Si on C's site near the interface of SiO2 on 4H-SiC(11-20), 3.8 Å into the 4H-SiC from interface 1, at a site bonded to 4 Si by TASK (remark: one site in one model; the same calculation in HSE06 missed its lab check) → effective correlation energy U (charge +1) 0.39 eV
N on O's site near the interface of amorphous Al2O3 on amorphous InGaZn4O7, 6.4 Å into the amorphous InGaZn4O7 from interface 1, at a site bonded to 1 Ga + 1 In + 2 Zn by TASK (remark: one site in one model; includes a wider rearrangement of the stack; not converged with the cell's size; the same calculation in HSE06 missed its lab check) → effective correlation energy U (charge +3) 1.18 eV, effective correlation energy U (charge +2) -0.06 eV
interstitial H near the interface of HfO2 on In-terminated InP(001), 1.3 Å into the InP from interface 2, the lower cation-terminated (001) face of InP against HfO2, bonded to 1 O at charge +1, bonded to 1 Hf + 1 In at charge -1 by TASK (remark: one site in one model; its depth differs with its charge; the same calculation in HSE06 missed its lab check) → effective correlation energy U (charge 0) -2.66 eV
near-interface Si dangling bond backed by three N, Si3N4 on GaN(1-100), 4.5 Å from interface 1 on the amorphous Si3N4 side by r2SCAN (remark: one site in one model; the same calculation in HSE06 missed its lab check) → effective correlation energy U (charge 0) 0.23 eV
O_i close to the Si(111)–SiO2 boundary, 2.9 Å past interface 1 into the amorphous SiO2, for q = 0 bound to 1 O + 1 Si, for q = -2 bound to 2 Si by r2SCAN (remark: one site in one model; includes a wider rearrangement of the stack; the same calculation in HSE06 missed its lab check) → effective correlation energy U (charge -1) -0.83 eV
O2 as a molecular interstitial in an amorphous oxide with cation composition In:Ga = 1:5, mean over near-void sites by HISS (remark: a learned potential made the glass; not checked against measurements, and a related check on crystals missed) → effective correlation energy U 0.45 eV
an O vacancy near the interface of orthorhombic Hf0.5Zr0.5O2(100) on amorphous Al2O3, 0.7 Å into the amorphous Al2O3 from interface 1, at a site bonded to 2 Al + 1 Hf by r2SCAN (remark: one site in one model; a lower structure may be missing; the same calculation in HSE06 missed its lab check) → effective correlation energy U (charge +1) 0.44 eV
interstitial H near the SiO2/Si0.75Ge0.25(110) interface, with Si0.75Ge0.25 strained to match Si, 0.3 Å inside the Si0.75Ge0.25 from interface no. 1, bonded to 2 Si for the +1 charge state, to 1 Si for the -1 charge state by r2SCAN (remark: one site in one model; its rebonding leaves an atom further out short of a bond; the same calculation in HSE06 missed its lab check) → effective correlation energy U (charge 0) -0.48 eV
Ga vacancy (V_Ga) near the Al2O3/Ga-terminated GaAs(001) interface, 3.2 Å deep in GaAs, measured from interface 1 (upper cation-terminated (001) face of GaAs against Al2O3), 4 As neighbours by TASK (remark: one site in one model; includes a wider rearrangement of the stack; not converged with the cell's size; the same calculation in HSE06 missed its lab check) → effective correlation energy U (charge -1) 0.19 eV, effective correlation energy U (charge -2) -0.08 eV
O vacancy near the interface between amorphous SiO2 and monolayer MoS2, SiO2 on top, site in the amorphous SiO2 film, 3.2 Å off interface 2, CN = 2 (Si) by HSE06+D3(BJ) (remark: one site in one model; not converged with the cell's size; this method missed its lab check) → effective correlation energy U (charge +1) -0.85 eV
V_Si near the interface of ZrO2/SiO2 on Si(001), SiO2/Si(001) interface 1 at the upper face of the Si, 1.7 Å deep in Si, site with Si coordination number 4 by TASK (remark: one site in one model; a nearby site is lower; a lower state of another sort isn't counted; the defect moves or rebonds away from this site; includes a wider rearrangement of the stack; the same calculation in HSE06 missed its lab check) → effective correlation energy U (charge +1) 0.21 eV, effective correlation energy U (charge 0) 0.37 eV
V_As near the HfO2/InAs(001) interface (In-terminated InAs), 8.1 Å deep in InAs, measured from interface 1 (upper cation-terminated (001) face of InAs against HfO2), 4 In neighbours by HSE06 (remark: one site in one model; includes a wider rearrangement of the stack; not converged with the cell's size; this method missed its lab check) → effective correlation energy U (charge -2) -0.18 eV